Compound	System	Method	Remark	Most stable defect charge state with the Fermi energy at the amorphous InGa3Zn2O8 valence-band edge [e]	q at E_F = E_CBM of amorphous InGa3Zn2O8 [e]
V_O–2H complex near the interface of a-HfO2 on a-InGa3Zn2O8	depth in a-InGa3Zn2O8 = 2.5 Å, relative to interface 1	HISS	one site in one model; shallow levels aren't counted; the passivant doesn't stay bonded at the defect; includes a wider rearrangement of the stack	4	2
oxygen vacancy (V_O) close to the interface between amorphous Al2O3 and amorphous InGa3Zn2O8	site in the amorphous InGa3Zn2O8 film, 6.3 Å off interface 1, bonds to 1 gallium, 2 indium and 1 zinc	TASK	one site in one model; shallow levels aren't counted; a lower structure may be missing	2	0.00